LAK on r²SCAN geometries gives a Zn atom (bonded to 3 O; to 4 O without the defect; 3.37 Å from the defect) at an O vacancy holding one H (charge -1; as H on metal; the missing O was bonded to 1 In, 1 Ga and 1 Zn; nearest metals Ga at 1.7 Å, In at 2.2 Å, Zn at 2.4 Å, Zn at 3.1 Å and Zn at 3.2 Å) in a-In–Ga–Zn–O with cation ratio In:Ga:Zn = 1:1:2 (remark: such values missed their lab check; a learned potential made the glass; it may ionize in a larger cell; metals trap two of the electrons, and in HSE06 such forms are almost never as stable as charge +1) a C_Q(⁶⁷Zn) of -11.4 MHz.